{"compound": "second intermediate in the aqueous oxidation of the Ge-Si bond of Ge(OH)2F-SiH3 (a cluster model of SiGe) by H2O2", "system": "3 further explicit waters, etchant at 1 mol/L, multistep oxidation; at this point: with the bond broken and nothing in its place", "method": "B3LYP-D4/C-PCM", "d(Ge–Si) for the bond to the leaving group [angstrom]": 4.971}